rhombohedral antimony, +1.5% uniaxial strain along [11-20], other dimensions held / PBE (remark: doubtful) / average DOS within approximately ±0.2 eV of the Fermi level 0.062 states/eV per atom
Pd2Au3Ag [C2/m], +0.5% biaxial strain in the (001) plane / r2SCAN / average DOS within approximately ±0.2 eV of the Fermi level 0.315 states/eV per atom / E(ε) − E(0) 0.541 meV/atom / average of the two in-plane principal stresses (tension taken as positive) 0.972 GPa
hexagonal Ni2In [P63/mmc], at 16 GPa / PBEsol (remark: doubtful: the average over energy may be far from the value at the Fermi level itself, and can even change the other way) / average DOS within approximately ±0.2 eV of the Fermi level 0.593 states/eV per atom
A15 Cr3Ge, -1% uniaxial strain along [110] / PBEsol / average DOS within approximately ±0.2 eV of the Fermi level 0.740 states/eV per atom / E(ε) − E(0) 1.318 meV/atom / axial stress under uniaxial loading (tensile positive) -3.651 GPa
CoPd3Ni2 [C2/m], -1.5% uniaxial strain along [001] / LDA / average DOS within approximately ±0.2 eV of the Fermi level 1.309 states/eV per atom / spin polarization around the Fermi energy -70.32 % / largest atomic spin magnetic moment 1.858 Bohr magnetons / E(ε) − E(0) 2.334 meV/atom / axial stress under uniaxial loading (tensile positive) -4.010 GPa
eta2-AlCu [C2/m], +2.4% biaxial strain in the (100) plane / PBE+D4 / average DOS within approximately ±0.2 eV of the Fermi level 0.222 states/eV per atom
WMo3N4 [C2/m], +6.75% shear strain between [100] and [010] / PBE / average DOS within approximately ±0.2 eV of the Fermi level 0.475 states/eV per atom / E(ε) − E(0) 36.85 meV/atom / shearing stress (τ) 17.04 GPa
Ta2Cu [P4/mmm] / PBEsol / average DOS within approximately ±0.2 eV of the Fermi level 0.595 states/eV per atom / Fermi-surface average of vF 4.685 10⁵ m/s / Voigt–Reuss–Hill shear modulus 52.66 GPa / E_VRH 143.8 GPa / C11 253.6 GPa / C12 145.3 GPa
RhCu2Al6 [I4/mmm], at 3 GPa / rev-vdW-DF2 / average DOS within approximately ±0.2 eV of the Fermi level 0.331 states/eV per atom
RuFe2Ni [P4/mmm], at 20 GPa / PBE / average DOS within approximately ±0.2 eV of the Fermi level 1.087 states/eV per atom / spin polarization around the Fermi energy -5.49 % / largest atomic spin magnetic moment 2.136 Bohr magnetons
IrNi2Cu2 [R-3m], on the lattice of CoNi2Cu2 / PBEsol / average DOS within approximately ±0.2 eV of the Fermi level 0.973 states/eV per atom
K2SnWO6 [P4/mmm] / TPSS / average DOS within approximately ±0.2 eV of the Fermi level 0.087 states/eV per atom
Ti2NbMoN4 [P3m1], +1% uniaxial strain along [1-100], other dimensions held / TPSS / average DOS within approximately ±0.2 eV of the Fermi level 0.654 states/eV per atom
TiFePtNi [Pmmm], on the lattice of MnFePtNi / PBE / average DOS within approximately ±0.2 eV of the Fermi level 0.536 states/eV per atom / Fermi-surface average of vF 2.953 10⁵ m/s / spin polarization around the Fermi energy -87.74 % / largest atomic spin magnetic moment 2.242 Bohr magnetons
AgCd [Fd-3m] / PBE / average DOS within approximately ±0.2 eV of the Fermi level 0.254 states/eV per atom / Fermi-surface average of vF 14.89 10⁵ m/s
WC-type tantalum carbide [P-6m2] / r2SCAN / average DOS within approximately ±0.2 eV of the Fermi level 0.788 states/eV per atom / Fermi-surface average of vF 3.827 10⁵ m/s
Si4CGe3 [Amm2], -0.8% uniaxial strain along [010] / rVV10 (remark: doubtful) / average DOS within approximately ±0.2 eV of the Fermi level 0.122 states/eV per atom
Mn2Co3Ni3 [P-4m2], +2% uniaxial strain along [001] / PBEsol / average DOS within approximately ±0.2 eV of the Fermi level 1.487 states/eV per atom / spin polarization around the Fermi energy 14.65 % / largest atomic spin magnetic moment 2.744 Bohr magnetons
Ni2AgCu3 [Pm], +2.4% biaxial strain in the (001) plane / PBEsol / average DOS within approximately ±0.2 eV of the Fermi level 0.651 states/eV per atom / E(ε) − E(0) 12.08 meV/atom / average of the two in-plane principal stresses (tension taken as positive) 6.649 GPa
delta′-NbN [P63/mmc] / SCAN / average DOS within approximately ±0.2 eV of the Fermi level 0.180 states/eV per atom
Mo2ReS6 [P3m1], +1.5% biaxial strain in the (0001) plane / PBE+D3(BJ) / average DOS within approximately ±0.2 eV of the Fermi level 0.369 states/eV per atom / spin polarization around the Fermi energy 25.09 % / largest atomic spin magnetic moment 0.484 Bohr magnetons / E(ε) − E(0) 3.730 meV/atom / average of the two in-plane principal stresses (tension taken as positive) 2.522 GPa
LaNiPS [P4/nmm] / PBEsol / average DOS within approximately ±0.2 eV of the Fermi level 0.671 states/eV per atom
FeB-type hafnium monosilicide [Pnma], +1% biaxial strain in the (001) plane / AM05 / average DOS within approximately ±0.2 eV of the Fermi level 0.221 states/eV per atom
BaTiGe [P4/nmm] / PBE / average DOS within approximately ±0.2 eV of the Fermi level 1.406 states/eV per atom
Sc6CoTe2 [P-62m], -1.5% uniaxial strain along [0001], other dimensions held / PBEsol / average DOS within approximately ±0.2 eV of the Fermi level 1.227 states/eV per atom / E(ε) − E(0) 1.970 meV/atom / axial stress under uniaxial loading (tensile positive) -1.980 GPa
TiNbSi2 [Cmmm], +2.4% biaxial strain in the (001) plane, other dimensions held / LAK / average DOS within approximately ±0.2 eV of the Fermi level 0.462 states/eV per atom / E(ε) − E(0) 16.35 meV/atom / average of the two in-plane principal stresses (tension taken as positive) 6.850 GPa
L12 HfRh3, -3.6% biaxial strain in the (001) plane / PBEsol / average DOS within approximately ±0.2 eV of the Fermi level 0.872 states/eV per atom / Fermi-surface average of vF 4.486 10⁵ m/s / E(ε) − E(0) 48.18 meV/atom / average of the two in-plane principal stresses (tension taken as positive) -15.22 GPa
Nb2CSn MAX phase [P63/mmc] / LAK / average DOS within approximately ±0.2 eV of the Fermi level 0.407 states/eV per atom
BaSrTi2Se6 [P4/mmm], at 4 GPa / r2SCAN (remark: doubtful) / average DOS within approximately ±0.2 eV of the Fermi level 0.262 states/eV per atom
Co4Pd3Ni [Amm2] / PBEsol / average DOS within approximately ±0.2 eV of the Fermi level 1.026 states/eV per atom / spin polarization around the Fermi energy -71.49 % / largest atomic spin magnetic moment 1.823 Bohr magnetons
Zn2AsH [P4/mmm] / PBE / average DOS within approximately ±0.2 eV of the Fermi level 0.255 states/eV per atom / Fermi-surface average of vF 8.543 10⁵ m/s / Voigt–Reuss–Hill shear modulus 25.98 GPa / E_VRH 70.07 GPa / C11 103.5 GPa / C12 80.06 GPa
NbTa3P4 [Pm], +1.2% uniaxial strain along [100] / PBEsol / average DOS within approximately ±0.2 eV of the Fermi level 0.357 states/eV per atom / E(ε) − E(0) 1.182 meV/atom / axial stress under uniaxial loading (tensile positive) 1.830 GPa